DFT results

tetragonal ZnCdMg<sub>2</sub>Te<sub>4</sub> (space group #115)
functional: r²SCAN
low-frequency dielectric constant: 8.9

orthorhombic Sr<sub>4</sub>SeS<sub>2</sub>Te (space group #47)
functional: PET-MAD-S 1.6 (machine-learned potential)
arithmetic mean of the Voigt and Reuss shear moduli: 30.22 GPa
Young's modulus E in the Hill approximation: 74.07 GPa
polycrystalline Poisson's ratio ν (Hill average): 0.225
polycrystalline longitudinal sound velocity: 4.517 km/s
S-wave velocity of the polycrystalline material: 2.689 km/s
Debye temperature from elastic wave velocities: 282.6 K

tetragonal Sn<sub>3</sub>NiCa (space group #107)
functional: HISS+SOC
DOS near E<sub>F</sub> (about ±0.2 eV): 0.247 states/eV per atom

cubic BaO (baria) (space group #216)
functional: PBEsol
average ε<sub>∞</sub>: 3.884
orientationally averaged refractive index in the long-wavelength limit: 1.971
optical birefringence (extraordinary minus ordinary): 0.000
experiment: BaO (Fm-3m): electronic permittivity 4 (square of refractive index); BaO (rock-salt, Fm-3m): refractive index 1.98 (at 589 nm)

Y2Mn2IrRuGe4 (space group C222)
functional: LDA
magnetic moment per atom: 0.57 μB per atom

tetragonal AlCuSiSe<sub>4</sub> (space group #82)
functional: PBEsol
calculated E<sub>g</sub> (direct): 1.783 eV

Zr2N2S (space group P-3m1), -1.6% uniaxial strain along [0001]
functional: r²SCAN
mean strain normal to the load axis: 0.390 %

trigonal GaMnInF<sub>6</sub> (space group #149)
functional: r²SCAN
electron band mass: 0.51 mₑ